First-principles data

Task: estimate the WC result for neutral oxygen at an interstitial site in CuZn₁₅ in P6̄m2 (48-atom simulation cell).
Answer: density of states within about 0.4 eV of the Fermi energy 0.185 states/eV per atom

Task: estimate the OFR2 result for Ti₂Cr₂AlC₃ MAX phase (remark: doubtful: it includes the strain energy of another functional's geometry).
Answer: formation enthalpy -0.6 eV/atom

Task: estimate the r²SCAN result for a (110)-oriented surface of Mg₂Zn₃Ga₄ in Fmmm (8.8 Å slab) (remark: doubtful: the cells may differ in a second way, such as a distortion that only some of them made, so their differences needn't come from the stated change).
Answer: γ_surf 0.7 J/m²

Task: estimate the r²SCAN result for substitutional cadmium on the tin site in Pd₉Sn₂Bi in P4/mmm (12.5% Cd doping).
Answer: density of states within about 0.4 eV of the Fermi energy 0.284 states/eV per atom